Simulation summary

crystal  symmetry  case  functional  remark  result
PtPd3Ni2Si3  Amm2  (010) surface, 21.1 Å film  r²SCAN  -  work function Φ 4.72 eV
(110) CaLaCd2 surface  Fm-3m, no. 225  5.4 Å film  PBEsol  -  surface energy σ 0.78 J/m2
wurtzite CdO  -  Cd-site Al, 1 in 18  PBEsol  -  a-axis lattice constant 3.592 Å; c 5.694 Å; average distance from the impurity site to the 4 nearest atoms 1.809 Å; lattice volume change on a per-atom basis -2.375 %
CdBrI  -  Br-site S in a sheet, under -0.8% of biaxial strain in its plane, 1 in 12  PBEsol+D3  doubtful  work function Φ 6.59 eV
(010) HfMoSi surface  Pnma, no. 62  5.2 Å film  PBEsol  -  DOS within ~0.2 eV of E_F 0.942 states/eV per atom
lautite (CuAsS)  Pnma  neutral S interstitial, 24-atom cell, from the pure elements  PBEsol  -  defect formation energy 1.24 eV
GaAl2As2Sb  P3m1  -  PBEsol  -  bulk modulus K 63 GPa
Sn2GeSb6S3Te9  Cm  -  rVV10  -  ΔH_f -0.21 eV atom⁻¹
NbMoSe4  Cm, no. 8  -  r2SCAN+rVV10  doubtful: it includes the strain energy of another functional's geometry  ΔH_f -0.85 eV atom⁻¹
WMo2S2Se4  Cm, no. 8  -  PBE+D3(BJ)  -  mean interlayer spacing ⟨d⟩ 6.252 Å
PtPdSi  C2/m, no. 12  Pd-site Au, 1 in 8  PBE  -  DOS within ~0.4 eV of E_F 0.321 states/eV per atom
MgSnAs2  -  slab model of the (11-20) surface, about 9 Å thick (on the ordered crystal's own axes), with Bi for the outermost As  PBE+D3(BJ)  -  conduction band minimum below the vacuum level 4.35 eV
(001) LaB12 surface  Fm-3m, no. 225  11.4 Å film  PBE+D3  -  DOS within ~0.2 eV of E_F 0.207 states/eV per atom
ordered BaSe0.5S1.5  P1, no. 1  -  MS2  doubtful: it includes the strain energy of another functional's geometry  ΔH_f -1.59 eV atom⁻¹
(111) L12 MnZn3 surface  -  8.8 Å film  optB86b-vdW  not the ground state; doubtful  spin polarization near the Fermi level -25.68 %
ordered Mg0.125Cd0.375Zn0.5Se  P3m1, no. 156  -  revPBE+D3(BJ)  doubtful: it includes the strain energy of another functional's geometry  ΔH_f -0.61 eV atom⁻¹